formula, system, functional, remark, "E(layer 4, under a dimer row) − E(layer 9), negative if favorable [eV]"
"H-covered Si(001)-2×1, strained by −3.0% in its plane", "neutral S atom on Si's site, 2.22 nm² cell", HSE06-D3(BJ)//r²SCAN+rVV10, r2SCAN+rVV10 missed its lab check; a carrier lies partly on the slab's underside; its electronic state is in doubt, 0.04